Computed values

formula  space group  functional  result
HfLi4S4  I-42m  SevenNet-l3i5 (machine-learned potential)  compression modulus 24 GPa
CuV3Hf2  R-3m  HSE06  theoretical bandgap 0.00 eV
RuIr7  Fm-3m  PBEsol  lowest optical phonon frequency at Γ (imaginary shown as negative) 110.4 cm^-1; total EPC strength λ 0.399; electronic mean free path at T = 300 K 8.386 nm
AgAuScY  F-43m  vdW-DF3-opt1  formation enthalpy -0.60 eV/atom